DFT results

compound & space group & system & theory & remark & result \\
\hline
(100) surface of LiF & - & ligand transfer F* + PCl3 → Cl* + PFCl2, which hands Cl to a top Li atom (originally bonded to 5 F), 1.18 nm² slab cell & RPBE//r2SCAN+rVV10 & not checked against measurements; the product has a lower form & energy of the separated products relative to the separated reactants 1.30 eV \\
SiO2 on InGaZnO4 (both amorphous) & - & O vacancy with added N (charge 0; spin moment 1 μB; 1.3 Å into the amorphous InGaZnO4 from the interface; nearest its centre are N at 0.0 Å, Ga at 1.9 Å and In at 2.2 Å) in a stack & PBEsol on HSE06 geometries & atoms' shifts narrowly missed their lab check; one small model of the interface & defect-induced O 1s core-level binding-energy shift without final-state effects, for an individual atom 3.4 Å from the defect centre 0.06 eV; defect-induced Zn 2p core-level binding-energy shift without final-state effects, for an individual atom 3.5 Å from the defect centre 0.09 eV \\
HfB2 & P6/mmm & vacancy-assisted Rh migration, substitutional on the Hf site, paired with V_Hf & optB86b-vdW on r2SCAN geometries & not checked against measurements; may not be converged with the cell's size & solute–vacancy binding energy (positive = attractive) 0.46 eV \\
CHCHCHCHCO(a) → CCHCHCHCO(a) + H(a) on the Pt(111) facet & - & - & harmonic transition-state theory on r2SCAN+rVV10//rev-vdW-DF2 & the same calculation in rev-vdW-DF2 missed its lab check on barriers & lg(k_fwd/s⁻¹) at 200 °C 9.2; lg(k_fwd/s⁻¹) at 300 °C 9.9; lg(k_fwd/s⁻¹) at 400 °C 10.5; log₁₀(k_−1/s⁻¹), reverse step, per site with θ = 1 for each reacting adsorbate, T = 300 °C 6.9 \\
wurtzite AlN & P63mc & Hf on Al's site next to Sc on Al's site, in its lowest form at each charge & DD-r2SCAN & not checked against measurements & Ω_rel at q = 0 16.7 Å^3; slope of the defect formation energy versus biaxial strain in the (001) plane (tensile positive) for charge state 0 -385 meV/%; rate of change of the formation energy with uniaxial-stress tensile strain along [100], q = 0, lowest value over orientations -151 meV/%; maximum ∂E_form/∂ε over orientations, uniaxial tension along [100] with lateral relaxation, charge state 0 -118 meV/% \\
β-phase Si3N4 (0001) surface with areal densities of 6.0 NH2/nm² and 6.0 NH/nm² & - & band of the scissor of NH2 bonded to Si (mixed with the scissor of NH2 bonded to Hf; 3 modes per cell) at the reacting site before the step N-H* + N-Hf(NH2)3* → (N)2Hf(NH2)2* + NH3 (earlier: HfCl4 binds at N-H and loses Cl as HCl, then NH3 replaces the grafted group's Cl with NH2, releasing HCl (three times)), 1.5 nm² per periodic cell & rev-vdW-DF2 & such values missed their lab check in r2SCAN+rVV10 & harmonic freq. (intensity-weighted avg.) 1532 cm^-1 \\
bare amorphous Al2O3 & - & Ti atom (bonded to 4 Cl, and to 2 O of the surface) of intact adsorbed TiCl4, coverage 0.90 per nm² & HSE06 ΔSCF on r2SCAN+rVV10 geometries & its lab check passed, but had no case like this; one small patch, and a learned potential made the glass; its calibration, in a metal, may not carry over; at best metastable, as a reacted form is lower; less sure, as electrons probably drifted into a level that the hole pulls down; less sure for a transition metal in a compound & binding energy Eb of the titanium 2p3/2 level with respect to the vacuum level of the surface without adsorbates (calibrated to one measured line) 464.29 eV \\
SiH2(NEt2)2 adsorbed on bare rutile SnO2(110) & - & molecular adsorption, coverage 0.58 nm⁻² & rev-vdW-DF2//r2SCAN+rVV10 & not checked against measurements; depends on the slab's thickness; at best metastable, as a reacted form is lower in r2SCAN+rVV10 & adsorption energy E_ads (negative = exothermic) -1.64 eV \\
threefold-coordinated Si atom with one dangling bond and three N neighbours, near the interface between Si3N4 and the polar faces of Al0.25Ga0.75N & - & 5.1 Å into the amorphous Si3N4 from interface 2, the N face, (000-1), of Al0.25Ga0.75N against Si3N4, total charge 0, reaction: among the atoms of Si-H + NH3, a step that breaks Si-H, Si-H and N-H and forms Si-H, Si-H and H-N & r2SCAN + harmonic transition-state theory & one path at one site in one model; a more direct path may be much lower; only H's modes are counted, with one too many at the saddle; no tunnelling; not checked against measurements & kf,H/kf,D at 125 °C 1.7; kf,H/kf,D at 400 °C 1.2; deuterium kinetic isotope effect (kH/kD) for the backward reaction at 125 °C 1.7; deuterium kinetic isotope effect (kH/kD) for the backward reaction at 400 °C 1.2 \\
amorphous In-Ga-Zn oxide (In:Ga:Zn = 1:3:2) & - & O atom (bonded to 1 In, 2 Ga and 1 Zn; 2.82 Å from the defect) at interstitial H (charge -1; as a hydroxyl; nearest metals Ga at 2.3 Å, Zn at 2.5 Å, Zn at 3.0 Å, In at 3.2 Å and Zn at 3.4 Å) & LAK on r2SCAN geometries & such values missed their lab check; a learned potential made the glass; metals trap two of the electrons, and in HSE06 such forms are almost never as stable as charge +1; the sign means little, as η is near 1 & ¹⁷O quadrupolar coupling constant C_Q -3.04 MHz \\
adsorbate-free Ru(0001) & - & band of the rock of CH3 bonded to Ru and Si (mixed with the rock of CH3 bonded to Si; the highest in wavenumber of 3 such; one mode per cell) at the reacting site before the step SiMe3* → SiMe2* + Me* (earlier: SiMe3(NMe2) dissociates at its bond to NMe2), 1.0 nm² per periodic cell & r2SCAN+rVV10 & not checked against measurements & IIR per cell (E ⊥ surface) 34 km/mol \\
a-InGaZnO4 cooled at a rate of 3 × 10¹² K/s & - & O atom (neighbours Ga at 1.86 Å (which has 4 O), Ga at 1.98 Å (6 O), In at 2.19 Å (6 O); 2.5 Å from the defect) at interstitial H (charge -1; as H on metal; nearest metals In at 1.8 Å, Zn at 2.5 Å, Ga at 2.9 Å, In at 3.1 Å and Ga at 3.1 Å) & r2SCAN ΔSCF & not checked against measurements; a learned potential made the glass; usually not the lowest form at this charge; includes a lasting rearrangement of the glass; without the cell's charged background, about 0.2 eV higher per unit of positive charge & oxygen 1s core-level binding energy minus its mean value in the film without defects -0.45 eV \\